DFT-HSE06 gives a vacancy–Nb defect pair (V_O–Nb_Hf) in monoclinic hafnium oxide (P2_1/c) (charge -2, spin 1/2, on the O site with 4 Hf at a mean 2.20 Å, about C1 symmetry, nucleus: Hf with 6 O at 2.07 to 2.26 Å, 3.14 Å from the atom with the most spin) (remark: hardly checked against measurements for such a metal; the isotropic part lacks core polarization) a ¹⁷⁷Hf isotropic hyperfine parameter a_iso of -31.8 MHz and a dipolar ¹⁷⁷Hf hyperfine coupling constant T (A∥ = a_iso + 2T) of -1.33 MHz. PBEsol on HSE06 geometries gives a vacancy–Hf defect pair (V_Ge–Hf_Ge) in α-quartz germanium dioxide (charge -1, spin 1/2, about C1 symmetry, nucleus: Hf with 6 O at 1.97 to 2.57 Å, part of the defect, 2.57 Å from the atom with the most spin) (remark: the isotropic part lacks core polarization) a ¹⁷⁷Hf isotropic hyperfine parameter a_iso of -5.12 MHz and a dipolar ¹⁷⁷Hf hyperfine coupling constant T (A∥ = a_iso + 2T) of -0.24 MHz. r2SCAN on HSE06 geometries gives a Sc–N defect pair (Sc_Hf–N_O) in ordered Hf0.5Zr0.5O2 (Pc) (polar orthorhombic phase, Hf and Zr in alternate (001) planes, charge +1, spin 1/2, on the O site with 2 Hf and 1 Zr at a mean 2.11 Å, about C1 symmetry, nucleus: Hf with 7 O at 2.08 to 2.29 Å, 3.1 Å from the atom with the most spin) (remark: the isotropic part lacks core polarization) a ¹⁷⁷Hf isotropic hyperfine parameter a_iso of 26.9 MHz and a dipolar ¹⁷⁷Hf hyperfine coupling constant T (A∥ = a_iso + 2T) of 2.40 MHz. PBEsol on HSE06 geometries predicts that a vacancy–Hf defect pair (V_La–Hf_La) in hexagonal lanthanum oxide (charge -1, spin 1/2, about C1 symmetry, nucleus: Hf with 6 O at 2.07 to 2.15 Å, part of the defect, 3.37 Å from the atom with the most spin) (remark: this charge is never the stable one; not fully relaxed; the isotropic part lacks core polarization) has a ¹⁷⁷Hf isotropic hyperfine parameter a_iso of -12.3 MHz and a dipolar ¹⁷⁷Hf hyperfine coupling constant T (A∥ = a_iso + 2T) of 0.87 MHz. r2SCAN on HSE06 geometries gives a vacancy–Ti defect pair (V_Si–Ti_Hf) in zircon-type hafnium silicate (charge -1, spin 1/2, about C2v symmetry, nucleus: Hf with 8 O at 2.12 to 2.18 Å, 2.14 Å from the atom with the most spin) (remark: the isotropic part lacks core polarization) a ¹⁷⁷Hf isotropic hyperfine parameter a_iso of -9.61 MHz and a dipolar ¹⁷⁷Hf hyperfine coupling constant T (A∥ = a_iso + 2T) of 0.47 MHz. DFT-HSE06 gives Hf on Y's site next to interstitial H in cubic Y2O3 (Ia-3) (charge +1, spin 1/2, on the Y site with 6 O at a mean 2.28 Å, about C1 symmetry, nucleus: Hf with 6 O at 2.11 to 2.12 Å, part of the defect, 4.42 Å from the atom with the most spin) (remark: this charge is never the stable one; the isotropic part lacks core polarization) a ¹⁷⁷Hf isotropic hyperfine parameter a_iso of 5.19 MHz and a dipolar ¹⁷⁷Hf hyperfine coupling constant T (A∥ = a_iso + 2T) of 0.58 MHz. PBEsol on HSE06 geometries gives a Sn–Hf defect pair (Sn_Si–Hf_Si) in quartz (silica) (P3_221) (charge -1, spin 1/2, about C1 symmetry, nucleus: Hf with 4 O at 1.87 to 1.94 Å, part of the defect, 3.49 Å from the atom with the most spin) (remark: a lower, rearranged state exists; the isotropic part lacks core polarization) a ¹⁷⁷Hf isotropic hyperfine parameter a_iso of 10.3 MHz and a dipolar ¹⁷⁷Hf hyperfine coupling constant T (A∥ = a_iso + 2T) of 0.32 MHz. DD-PBE0 on HSE06 geometries gives Hf on Al's site next to Hf on Al's site in alpha-Al2O3 (R-3c) (charge 0, spin 1, about Ci symmetry, nucleus: Hf with 6 O at 2.05 to 2.17 Å, part of the defect and with the most spin, mean of 2 alike) (remark: hardly checked against measurements for such a metal; the ground state is unsure; the orbital term is left out, and may be large; the isotropic part lacks core polarization) a ¹⁷⁷Hf isotropic hyperfine parameter a_iso of 14.0 MHz and a dipolar ¹⁷⁷Hf hyperfine coupling constant T (A∥ = a_iso + 2T) of 7.85 MHz.